4H-SiC (space group P63mc), interstitial Ti, 4H polytype, charge +1, spin 3/2, about C3v symmetry, nucleus: Ti with 6 C at 2.12 to 2.34 Å and 6 Si at 2.22 to 2.47 Å, part of the defect and with the most spin by r2SCAN on HSE06 geometries (remark: transition-metal guests' couplings missed their lab check; much of the isotropic part may be the PAW potential's error; the orbital term is left out, and may be large; in a test radical the isotropic part was over 25% off the all-electron value) => isotropic part of the ⁴⁷Ti hyperfine tensor 6.57 MHz
monoclinic hafnium oxide, Ti(Hf)–V(O), charge +1, spin 1/2, on the O site with 3 Hf at a mean 2.08 Å, about C1 symmetry, nucleus: Ti with 6 O at 1.96 to 2.28 Å, part of the defect and with the most spin by PBEsol on HSE06 geometries (remark: transition-metal guests' couplings missed their lab check; much of the isotropic part may be the PAW potential's error; the orbital term is left out, and may be large) => isotropic part of the ⁴⁷Ti hyperfine tensor 9.30 MHz
anatase (titanium dioxide), Fe(Ti) center, charge -1, spin 5/2, about D2d symmetry, nucleus: Ti with 6 O at 1.90 to 2.00 Å, 3.03 Å from the atom with the most spin, mean of 4 alike by HSE06 (remark: hardly checked against measurements for such a metal) => isotropic part of the ⁴⁷Ti hyperfine tensor -0.33 MHz, ⁴⁷Ti anisotropic hyperfine coupling b (A∥ = a + 2b) -0.17 MHz
Si2N2O (space group Cmc21), Ti on Si's site, charge -2, spin 1, about C1 symmetry, nucleus: Ti with 1 O at 1.91 Å and 3 N at 2.05 to 2.08 Å, part of the defect and with the most spin by PBEsol on HSE06 geometries (remark: transition-metal guests' couplings missed their lab check; this charge is never the stable one; the ground state is unsure; much of the isotropic part may be the PAW potential's error; the orbital term is left out, and may be large) => isotropic part of the ⁴⁷Ti hyperfine tensor 20.8 MHz
β-silicon nitride, Ti(Si)–H(i), charge -2, spin 1/2, about Cs symmetry, nucleus: Ti with 1 H at 1.78 Å and 4 N at 1.93 to 2.07 Å, part of the defect and with the most spin by r2SCAN on HSE06 geometries (remark: transition-metal guests' couplings missed their lab check; much of the isotropic part may be the PAW potential's error; the orbital term is left out, and may be large; in a test radical the isotropic part was over 25% off the all-electron value) => isotropic part of the ⁴⁷Ti hyperfine tensor 25.5 MHz
bixbyite indium oxide, Ti(In)–O(i), charge 0, spin 1/2, on the In site with 6 O at a mean 2.19 Å, about C1 symmetry, nucleus: Ti with 7 O at 1.85 to 2.23 Å, part of the defect, 1.85 Å from the atom with the most spin by HSE06 (remark: transition-metal guests' couplings missed their lab check; this charge is never the stable one; much of the isotropic part may be the PAW potential's error; the orbital term is left out, and may be large) => isotropic part of the ⁴⁷Ti hyperfine tensor 4.00 MHz
baddeleyite (zirconia), Ti(Zr) center, charge +1, spin 1/2, about C1 symmetry, nucleus: Ti with 7 O at 1.86 to 2.29 Å, part of the defect, 2.07 Å from the atom with the most spin by DD-PBE0 on HSE06 geometries (remark: transition-metal guests' couplings missed their lab check; a lower, rearranged state exists; much of the isotropic part may be the PAW potential's error; the orbital term is left out, and may be large) => isotropic part of the ⁴⁷Ti hyperfine tensor 3.08 MHz
antiferrodistortive strontium titanate, Cu(Ti) center, charge -1, spin 1, about C1 symmetry, nucleus: Ti with 6 O at 1.91 to 2.01 Å, 3.9 Å from the atom with the most spin, mean of 3 alike by r2SCAN on HSE06 geometries (remark: hardly checked against measurements for such a metal; some of the distortion may be the host's own; in a test radical the isotropic part was over 25% off the all-electron value) => isotropic part of the ⁴⁷Ti hyperfine tensor -4.94 MHz, ⁴⁷Ti anisotropic hyperfine coupling b (A∥ = a + 2b) -0.98 MHz